First-principles data

Calculations on triclinic Ni3Mn2WP6O24 (P1, #1) with HSE06 yield a highest Mn on-site moment magnitude within atom-centered spheres of 4.24 μB, a highest Ni on-site moment magnitude within atom-centered spheres of 1.74 μB and a highest O on-site moment magnitude within atom-centered spheres of 0.16 μB.